First-principles data

Q: What does revPBE+D3(BJ) give for ordered Bi2S1.5Te1.5 in Immm, No. 71?
A: The density of states within about 0.2 eV of the Fermi energy is 0.628 states/eV per atom.

Q: What does GGA-PBE give for Hf2SnGeO8 in Immm, No. 71 (biaxial ε∥ = -2.4%, (001) plane)?
A: The lattice constant a is 6.161 Å, the length of lattice vector b is 6.574 Å, the c is 6.832 Å, the calculated density is 8.116 g/cm^3, the average nearest-neighbor distance is 1.959 Å and the minimum distance from Sn to its nearest neighbors is 1.987 Å.